Formula; Symmetry; System; Method; Remark; Result; experiment
MgCoGeO4; Imma; +0.5% biaxial strain in the (010) plane; DFT-PBEsol; -; mean atomic volume 10.3 Å³ per atom; -
6H-SiC; P63mc; -; RPBE; -; calculated minimum vertical band gap 3.186 eV; SiC (cubic, F-43m): smallest direct gap 6.0 eV (300 K)
CdSnSeTe; P4/mmm; -; PET-MAD-S 1.6 (machine-learned potential); -; mean atomic volume 27.7 Å³ per atom; -
ZnSnS2; Imma; -; optB88-vdW; -; enthalpy of formation -0.48 eV atom⁻¹; -
Pd-Ni-Sn compound PdNi5Sn2; Pmm2; on the lattice of PdAg5Sn2; DFT-PBE; -; magnetic moment per atom 0.11 μB/atom; -
La-Mn-Au compound LaMnAu2; P4/mmm; -; DFT (r2SCAN); -; magnetic moment per atom 1.07 μB/atom; -
GeSiC2; R3m; -; PBE+D3(BJ); doubtful; lattice constant c 20.69 Å; -
ZnSiN2; P3m1; -; TPSS; -; electron effective mass m* 0.22 m0; -